Task: estimate the ωB97M-V/SMD//B3LYP-D4 result for the intermediate in the aqueous cleavage of the Ge-Ge bond of Ge(OGeH3)(GeH3)2-GeH3 (a cluster model of germanium under its native oxide) by F⁻ (3 further explicit waters, etchant at 1 mol/L, direct path with no adduct; at this point: with the bond broken and a new group on the center).
Answer: partial charge on the central Ge from IAO population analysis 0.94 e, net atomic charge of the leaving Ge from IAO population analysis -0.41 e and Ge–F Wiberg index for the newly created bond 0.57

Q: What does ωB97M-V/SMD//B3LYP-D4 give for the second transition state in the aqueous cleavage of the Ge-Si bond of GeH(SiH3)(OH)-SiH3 (a cluster model of SiGe) by F⁻ with NH4⁺ (3 further explicit waters, etchant at 1 mol/L, its parts already together, direct path with no adduct; at this point: H transfer)?
A: The partial charge on the central Ge from IAO population analysis is 1.02 e and the net atomic charge of the leaving Si from IAO population analysis is -0.05 e.

Task: estimate the ωB97M-V/SMD//B3LYP-D4 result for the intermediate in the aqueous cleavage of the Ge-H bond of Ge(SiH3)3-H (a cluster model of SiGe) by OH⁻ with N(CH3)4⁺ (3 further explicit waters, etchant at 1 mol/L, its parts already together, direct path with no adduct; at this point: with the bond broken and a new group on the center).
Answer: partial charge on the central Ge from IAO population analysis 0.30 e, net atomic charge of the leaving H from IAO population analysis -0.57 e and Ge–O Wiberg index for the newly created bond 0.74

Q: What does ωB97M-V/SMD//B3LYP-D4 give for the intermediate in the aqueous cleavage of the Ge-Ge bond of GeH2(OH)-GeH3 (a cluster model of germanium) by HF2⁻ with NH4⁺ (3 further explicit waters, etchant at 1 mol/L, its parts already together, direct path with no adduct; at this point: with the bond broken and a new group on the center)?
A: The partial charge on the central Ge from IAO population analysis is 1.24 e, the net atomic charge of the leaving Ge from IAO population analysis is -0.36 e and the Ge–F Wiberg index for the newly created bond is 0.56.